Crystal; Space group; Theory; Formation energy [eV per atom]
GdZnI5; P4/n; r2SCAN; -1.17
MoRh5IrB3 (molybdenum rhodium iridium boride); Cmc21, no. 36; r2SCAN; -0.31